{"formula": "the gas-phase dissociative electron attachment e⁻ + GeMe2(NMe2) → GeMe2⁻ + NMe2", "xc": "r²SCAN-D4//ωB97X-D3(BJ)", "remark": "not checked against measurements", "thermochemical threshold energy at 0 K [eV]": 1.34}
{"formula": "gas-phase dissociative electron attachment e⁻ + AlH(iBu) → AlH⁻ + iBu", "xc": "r²SCAN-D4//ωB97X-D3(BJ)", "remark": "not checked against measurements", "thermochemical threshold energy at 0 K [eV]": 1.50}
{"formula": "gas-phase dissociative electron attachment e⁻ + PCl2(OSiMe3) → PCl2 + OSiMe3⁻", "xc": "B2GP-PLYP-D3(BJ)//ωB97X-D3(BJ)", "remark": "not checked against measurements", "thermochemical threshold energy at 0 K [eV]": 1.50}
{"formula": "gas-phase dissociative ionization e⁻ + ScEtCl2 → ScEtCl⁺ (rearranged) + Cl + 2 e⁻", "xc": "PBE0-D3(BJ)//ωB97X-D3(BJ)", "remark": "not checked against measurements", "thermochemical threshold energy at 0 K [eV]": 11.45}
{"formula": "gas-phase dissociative ionization e⁻ + BBr3(PMe3) → BBr3⁺ + PMe3 + 2 e⁻", "xc": "r²SCAN-D4//ωB97X-D3(BJ)", "remark": "not checked against measurements", "thermochemical threshold energy at 0 K [eV]": 11.68}
{"formula": "dipolar dissociation (DD) channel e⁻ + NbCl₅(CO) → Cl⁻ + [NbCl₄(CO)]⁺ + e⁻ (gas phase)", "xc": "PBE0-D3(BJ)//ωB97X-D3(BJ)", "remark": "not checked against measurements", "thermochemical threshold energy at 0 K [eV]": 7.10}
{"formula": "gas-phase ion-pair formation e⁻ + TaMe → Ta⁺ + CH3⁻ + e⁻", "xc": "PBE0-D3(BJ)//ωB97X-D3(BJ)", "remark": "not checked against measurements; an atom's spin-orbit lowering may be too small", "thermochemical threshold energy at 0 K [eV]": 10.01}
{"formula": "gas-phase EI fragmentation pathway NbOCl₃ + e⁻ → NbOCl₂ + Cl⁺ + 2e⁻", "xc": "PBE0-D3(BJ)//ωB97X-D3(BJ)", "remark": "not checked against measurements", "thermochemical threshold energy at 0 K [eV]": 17.44}
{"formula": "gas-phase dissociative electron attachment e⁻ + TiCl3(OSiMe3) → TiCl2(OSiMe3) + Cl⁻", "xc": "ωB97M-V//ωB97X-D3(BJ)", "remark": "not checked against measurements", "thermochemical threshold energy at 0 K [eV]": 0.22}
{"formula": "gas-phase dissociative ionization e⁻ + AlMe3(NMe3) → AlMe3 + NMe3⁺ + 2 e⁻", "xc": "ωB97M-V//ωB97X-D3(BJ)", "remark": "not checked against measurements", "thermochemical threshold energy at 0 K [eV]": 8.90}
{"formula": "gas-phase electron-impact dissociative ionization HSCH₂CH₂SH + e⁻ → HSCH₂CH₂S⁺ (rearranged) + H + 2e⁻", "case": "parent molecule: 1,2-ethanedithiol", "xc": "B2GP-PLYP-D3(BJ)//ωB97X-D3(BJ)", "remark": "not checked against measurements", "thermochemical threshold energy at 0 K [eV]": 10.21}
{"formula": "gas-phase reaction e + OsH → Os⁺ + H + 2e", "xc": "B2GP-PLYP-D3(BJ)//ωB97X-D3(BJ)", "remark": "not checked against measurements", "thermochemical threshold energy at 0 K [eV]": 10.91}
{"formula": "gas-phase dissociative electron attachment e⁻ + SiMe2F → SiMeF + CH3⁻", "xc": "r²SCAN-D4//ωB97X-D3(BJ)", "remark": "not checked against measurements", "thermochemical threshold energy at 0 K [eV]": 2.61}
{"formula": "electron-attachment-induced cleavage of vapor-phase SiH₃(SH) into neutral SiH₂(SH) and the atomic hydrogen anion", "xc": "CCSD(T)//ωB97X-D3(BJ)", "remark": "not checked against measurements", "thermochemical threshold energy at 0 K [eV]": 3.10}
{"formula": "gas-phase electron-impact dissociative ionization e + SiCl₃I → SiCl₂I⁺ + Cl + 2e", "xc": "CCSD(T)//ωB97X-D3(BJ)", "remark": "not checked against measurements", "thermochemical threshold energy at 0 K [eV]": 12.10}
{"formula": "the gas-phase dissociative ionization e⁻ + TiF4(OH2) → TiF3(OH2)⁺ + F + 2 e⁻", "xc": "B2GP-PLYP-D3(BJ)//ωB97X-D3(BJ)", "remark": "not checked against measurements", "thermochemical threshold energy at 0 K [eV]": 12.92}